Computed values

| Compound | Space group | Case | Theory | Remark | Result |
|---|---|---|---|---|---|
| NbW2ReSe8 (niobium tungsten rhenium selenide) | Imm2, no. 44 | neutral selenium-site vacancy (V_Se) (site 2 of 4), 24-atom supercell, elemental reference states | DFT (LDA) | doubtful: it includes the strain energy of another functional's geometry | E_form 3.05 eV |
| NiAgCu2 | R3m | - | vdW-DF-cx | - | N(E) within ~0.2 eV of E_F 0.552 states/eV per atom |
| NiBiSe (nickel bismuth selenide) | - | (001)-cut slab, roughly 9 Å in thickness, outermost Bi sites occupied by Sb | BEEF-vdW | - | work function φ 4.74 eV |
| BSF | P21/m | Se substituting for S, 1 in 16 | rev-vdW-DF2 | - | calculated max. energy gap near E_F 2.865 eV; calculated E_LUMO − E_HOMO 2.865 eV |
| LaMnSbO6 | P312, no. 149 | neutral antimony interstitial (Sb_i), simulation box of 27 atoms | DFT-r2SCAN | - | net spin magnetic moment per cell 14 μ_B; largest atomic spin magnetic moment 4.212 μ_B |
| MnBiSe2Br(001) | Pnma, no. 62 | 12.7 Å slab | r2SCAN+rVV10 | not the ground state | largest atomic spin magnetic moment 4.561 μ_B |
| rhombohedral nickel carbide | - | iridium on the nickel site (Ir_Ni), 1 out of 24 | DFT-HSE06 | - | ΔE_sub 0.32 eV |
| Sc4SiTe3 | P2/c, no. 13 | sulfur on the tellurium site (S_Te) (site 1 of 3), 1 out of 12 | DFT (LDA) | - | N(E) within ~0.4 eV of E_F 0.476 states/eV per atom |
| ordered ScP0.5Sb0.5 | P4/mmm, no. 123 | - | DFT-r2SCAN | - | cell length a 3.975 Å; cell length c 5.629 Å; density 4.531 g/cc; mean distance to the closest neighbouring atom 2.810 Å; average distance between P and its 6 nearest neighbours 2.812 Å |
| intermetallic Fe4Co4Ni5 | I4/m, no. 87 | neutral nickel-site vacancy (V_Ni) (next to 4 Fe and 8 Ni), simulation box of 26 atoms | DFT-r2SCAN | - | N(E) within ~0.4 eV of E_F 0.696 states/eV per atom; spin polarisation in the vicinity of the Fermi level -62.19 %; net spin magnetic moment per cell 44.26 μ_B; largest atomic spin magnetic moment 3.112 μ_B |
| silver aluminate(110) | I-42d, no. 122 | 10.5 Å slab | DFT-r2SCAN | - | surface energy γ 1.53 J/m² |
| intermetallic BaLaAu2Zn2 | P-3m1, no. 164 | - | optPBE-vdW | - | N(E) within ~0.4 eV of E_F 0.729 states/eV per atom |